{"compound": "bare monoclinic HfO2(-111)", "system": "surface Hf atom (bonded to 6 O, and to O of the adsorbate; 1.3 Å below the adsorbate-free surface's top heavy atom) beside intact adsorbed CO2, coverage 0.76 per nm²", "method": "HSE06 ΔSCF on r²SCAN+rVV10 geometries", "remark": "its lab check passed, but had no case like this; its calibration, in a metal, may not carry over; less sure for a transition metal in a compound", "hafnium 4f7/2 ionisation energy referred to the adsorbate-free surface's vacuum level after calibration against a single measured line [eV]": 21.68}
{"compound": "gas-phase reaction Al(iBu)3 → Al(iBu)2 + iBu", "method": "ωB97M(2)//PBE0-D3(BJ)", "remark": "not checked against measurements", "bond dissociation enthalpy at 298 K [kJ/mol]": 337.7}
{"compound": "gaseous RhO(OH)", "system": "name: hydroxooxorhodium", "method": "ωB97M-V without VV10//ωB97X-D3(BJ)", "net dipole moment [D]": 1.87}
{"compound": "the reaction cyclo[CCCH2CH2CCCH2CH]* + O* → cyclo[CCCH2CHCCCHCH2]* + OH* on Rh(211)", "method": "harmonic transition-state theory on r²SCAN+rVV10//rev-vdW-DF2", "remark": "the same calculation in rev-vdW-DF2 missed its lab check on barriers; the slab's lower magnetic state isn't used", "log10 of the site-normalized forward rate constant in s⁻¹ at unit coverages, 200 °C": -0.6, "log10 of the site-normalized forward rate constant in s⁻¹ at unit coverages, 300 °C": 1.8, "log10 of the site-normalized forward rate constant in s⁻¹ at unit coverages, 400 °C": 3.5, "log10 of the backward rate constant in site⁻¹ s⁻¹ at 300 °C and unit coverages": -0.6}
{"compound": "otherwise clean Si0.5Ge0.5(001)-(2×1) coherently strained to Si (−2.0% strain)", "system": "reaction SiH2Cl* → SiH2* + Cl* (decomposition of an adsorbed fragment; the group's Cl moves to a surface Si atom that is three or more bonds from its site, and its Si atom bonds to a surface Ge atom that is two bonds from its site) at the two atoms of one dimer (Si-SiH2Cl and Si-Cl), cell cross-section 2.36 nm² parallel to the surface", "method": "r²SCAN+rVV10", "remark": "this method missed its lab check on barriers; a state with two lone dangling bonds may have a lower, spin-polarized form; one random arrangement of the alloy; the reference surface relaxed to a lower form", "activation energy [eV]": 0.85, "backward reaction barrier [eV]": 1.07}
{"compound": "gas-phase electron–ZrOF collision process yielding the ZrO⁺ fragment ion, a neutral F atom and 2 free electrons", "method": "r²SCAN-D4//ωB97X-D3(BJ)", "remark": "not checked against measurements", "Eth (thermochemical, 0 K) [eV]": 13.18}
{"compound": "the reaction BH2Br* → BHBr* + H* on W(110)", "method": "rev-vdW-DF2", "B–H distance in the transition state, breaking bond [Å]": 2.11, "magnitude of the imaginary frequency at the transition state in the rigid-slab approximation [cm-1]": 574, "q_ads(TS), net Bader charge [e]": -0.94, "zero-point vibrational energy correction to the forward reaction barrier [eV]": -0.12}
{"compound": "gaseous Co(C2Me2)(CO)(NO)", "system": "name: (2-butyne)(carbonyl)(nitrosyl)cobalt", "method": "ωB97M-V//ωB97X-D3(BJ)", "remark": "spin-contaminated", "Co 3d contribution to the hole orbital after ionisation without geometry relaxation [%]": 89, "Co 4s contribution to the hole orbital after ionisation without geometry relaxation [%]": 8, "√⟨r²⟩ of the orbital emptied upon vertical ionization [Å]": 0.9}
{"compound": "wurtzite AlN", "space_group": "P63mc", "system": "Mg on Al's site next to a vacancy of N, in its lowest form at each charge", "method": "HSE06", "remark": "not checked against measurements", "relaxation volume in charge state 0 [Å³]": 2.7, "rate of change of formation energy with (001) in-plane biaxial tensile strain at charge 0 [meV/%]": -72, "minimum ∂E_form/∂ε over orientations, uniaxial tension along [100] with lateral relaxation, charge state 0 [meV/%]": -28, "rate of change of the formation energy with uniaxial-stress tensile strain along [100], q = 0, highest value over orientations [meV/%]": -21}
{"compound": "reaction Ta((CH3)3CN)* → Ta* + (CH3)3CN* on N-terminated ε-TaN(10-11)", "method": "rev-vdW-DF2", "remark": "this method puts whole depositions too far uphill", "ΔE of reaction with adsorbates at infinite separation [eV]": 0.24}
{"compound": "ScF3(100) at its fivefold site", "system": "reaction Sc(CH3)* + F* + CH4(g) → Sc(CH3)2* + HF(g) at a top Sc atom (originally bonded to 5 F), 1.62 nm² cell", "method": "r²SCAN+rVV10", "remark": "not checked against measurements; a state may be metastable", "reaction energy of the ligand uptake step [eV]": 3.43}
{"compound": "O-deficient site (V_O) with 2 F added, close to the a-Al2O3/a-InGaZnO4 interface", "system": "at a depth of 2.4 Å in amorphous InGaZnO4 from interface 1", "method": "HISS", "remark": "one site in one model; a nearby site is lower; a lower state of another sort isn't counted; a lower structure may be missing; not checked against measurements", "ΔE_pass relative to F2 molecules, EF at mid-gap of a-InGaZnO4 (negative = exothermic) [eV]": -6.23, "energy of the passivation reaction with 2 HF that releases H2 (negative = exothermic), EF at midgap of amorphous InGaZnO4 [eV]": -0.15}
{"compound": "vanadium–vacancy pair, with V substituting for W and the vacancy on the Se sublattice, in free-standing single-layer 2H-WSe2", "method": "r²SCAN+rVV10+SOC", "remark": "such values missed their lab check", "transition level ε(2−/1−) measured from the VBM [eV]": 1.94, "transition level ε(2−/1−) measured down from the CBM [eV]": -0.52, "(-1/-2) transition level referenced to vacuum [eV]": -3.15}
{"compound": "electron-impact ion-pair formation from gas-phase HfF2Cl2 giving HfFCl2⁺ and F⁻", "method": "B2GP-PLYP-D3(BJ)//ωB97X-D3(BJ)", "remark": "not checked against measurements", "Eth (thermochemical, 0 K) [eV]": 11.38}
{"compound": "Ge substituting for one Al atom in the outermost atomic layer of Al-terminated NiAl(100)", "method": "RPBE on rescaled rev-vdW-DF2 geometries", "remark": "the same calculation in rev-vdW-DF2 missed its lab check on pure metals; the clean slab may be magnetic", "substitution energy of Ge for Al relative to bulk Ge and bulk Al [eV]": 0.07}
{"compound": "gas-phase dissociative ionization e⁻ + SnCl3(OtBu) → SnCl3 + OtBu⁺ (rearranged) + 2 e⁻", "method": "B2GP-PLYP-D3(BJ)//ωB97X-D3(BJ)", "remark": "not checked against measurements", "Eth (thermochemical, 0 K) [eV]": 9.09}